Calculated properties

r²SCAN+rVV10 predicts that yttrium and niobium co-doped tetragonal-phase ZrO₂ (P42/nmc), at 6.25% and 6.25% of cation sites, respectively (in-plane lattice fixed to the polar phase's (001) plane at 0% biaxial strain, most stable orientation of this phase, one Zr₂₈Y₂Nb₂O₆₄ special quasirandom structure) has a mass density ρ of 6.013 g/cm^3 and an effective polar phonon wavenumber of 208 cm^-1.

rev-vdW-DF2 gives solid Hf(C14H18Si2)(NEt2)2 (C14H18Si2 has SMILES C[Si]1(C)c2ccc[c-]2[Si](C)(C)c2ccc[c-]21) (molecular crystal, space group P21/c, 4 formula units per primitive cell, hypothetical packing copied from the Zr analogue) a ρ_calc of 1.646 g/cm^3 and a length of the unique-axis lattice vector of 9.060 Å.